Simulation summary

We ran HSE06-D3//r2SCAN+rVV10 on C2H4 adsorbed at the fluorinated (-111) face of monoclinic HfO2, 18.3 F per square nanometre (coverage 0.76 per nm², intact) (remark: not checked against measurements; the surface is metastable, as it has a lower form) and found that its binding energy to the surface (negative if bound) is -0.48 eV.
When HNMe2 adsorbed on bare amorphous InGaZnO4 (coverage 0.86 per nm², intact) is calculated with ωB97M-V//r2SCAN+rVV10 (remark: not checked against measurements; one small patch, and a learned potential made the glass), the binding energy to the surface (negative if bound) is -1.91 eV.
We ran r2SCAN+rVV10 on SiMe3(NHSiMe3) adsorbed on bare Ru(0001) (coverage 0.99 per nm², intact) (remark: this method missed its lab check; at best metastable, as a reacted form is lower in r2SCAN+rVV10) and found that its binding energy to the surface (negative if bound) is -1.06 eV.
We ran rev-vdW-DF2 on Zr(NMe2)4 adsorbed on bare TiN(100) (coverage 0.86 per nm², intact) (remark: the same calculation in r2SCAN+rVV10 missed its lab check) and found that its binding energy to the surface (negative if bound) is -2.68 eV.
We ran ωB97M-V//r2SCAN+rVV10 on SiCl4 adsorbed on fluorinated rutile TiO2(110), with 5.2 terminal F and 5.2 bridging F per nm² (coverage 0.87 per nm², intact) (remark: not checked against measurements; depends on the slab's thickness; the surface is metastable, as it has a lower form) and found that its binding energy to the surface (negative if bound) is -0.40 eV.
We ran ωB97M-V//r2SCAN+rVV10 on acetylacetone (enol) adsorbed on Si(111), with one H on each top Si atom (coverage 0.87 per nm², intact) (remark: not checked against measurements; at best metastable, as a reacted form is lower in r2SCAN+rVV10) and found that its binding energy to the surface (negative if bound) is -0.43 eV.
When HCN(ads) on the mixed Si–Ti termination of C54-TiSi2(131) (unit cell edges a < b < c) is calculated with RPBE//rev-vdW-DF2 (remark: the same calculation in rev-vdW-DF2 missed its lab check; the surface itself rearranges), the ΔE_ads (negative for stable adsorption) is -1.32 eV and the reaction energy to form it from the gases CH4, NH3 and H2 is 1.88 eV.
When HCOOH on trimethylsilylated α-cristobalite SiO2(101) (2.4 OSiMe3 and 2.4 OH per nm²) (coverage 0.61 per nm², intact) is calculated with ωB97M-V//r2SCAN+rVV10 (remark: not checked against measurements; distant slab atoms move, so it may depend on the cell's size; one of several forms of this termination; at best metastable, as a reacted form is lower in r2SCAN+rVV10), the binding energy to the surface (negative if bound) is -0.75 eV.
We ran r2SCAN+rVV10//rev-vdW-DF2 on RuO4 adsorbed on Al-terminated RuAl(100) precovered with 22.3 Ru per nm² (1.07 nm² cell) (remark: the same calculation in rev-vdW-DF2 missed its lab check on clean surfaces; the program warned about an electronic state; it may split as it lands; the layer is metastable) and found that its ΔE_ads (negative for stable adsorption) is -9.05 eV.
We ran optB88-vdW//rev-vdW-DF2 on MoOBr2 on the (110) surface of molybdenum (remark: the same calculation in rev-vdW-DF2 missed its lab check; some starts fell apart, so it may be short-lived) and found that its ΔE_ads (negative for stable adsorption) is -5.15 eV and its formation energy relative to Mo(s), HBr(g), H2O(g) and H2(g) is -4.53 eV.
We ran r2SCAN+rVV10 on MeOH adsorbed on hydroxylated α-Al2O3(0001), with 15.3 bridging OH per nm² (coverage 0.73 per nm², intact) (remark: not checked against measurements) and found that its binding energy to the surface (negative if bound) is -0.73 eV.
We ran rev-vdW-DF2//r2SCAN+rVV10 on H2O adsorbate on OH/NH-terminated β-Si3N4(0001) (6.0 OH nm⁻², 6.0 NH nm⁻²) (coverage 0.67 per nm², intact) (remark: not checked against measurements; the surface is metastable, as it has a lower form) and found that its binding energy to the surface (negative if bound) is -0.57 eV.
When atomic O adsorbed on GaN(0001), with three Cl for every four top Ga atoms (coverage 0.95 per nm²) is calculated with ωB97M-V//r2SCAN+rVV10 (remark: not checked against measurements; the slab has an unscreened polarization field; a bond of the surface opens), the binding energy to the surface (negative if bound) is -2.41 eV and the adsorption energy relative to ½ O2 is 0.27 eV.
We ran optB88-vdW//rev-vdW-DF2 on SiH3Cl adsorbed on Ni/Si-terminated NiSi(010) (axes b < a < c) (remark: the same calculation in rev-vdW-DF2 missed its lab check; some starts fell apart, so it may be short-lived) and found that its ΔE_ads (negative for stable adsorption) is -0.85 eV and its reaction energy to form it from the gases SiH4, HCl and H2 is -1.63 eV.
When H2O on clean β-Ga2O3(010) (coverage 0.73 per nm², intact) is calculated with RPA+rSE@PBEsol//r2SCAN+rVV10 (remark: the surface is metastable, as it has a lower form), the binding energy to the surface (negative if bound) is -1.58 eV.
When CF2 adsorbed on the clean, buckled-dimer Ge(100)-p(2×2) surface (coverage 0.78 per nm², intact) is calculated with RPA+rSE@PBEsol//r2SCAN+rVV10 (remark: not checked against measurements), the binding energy to the surface (negative if bound) is -1.49 eV.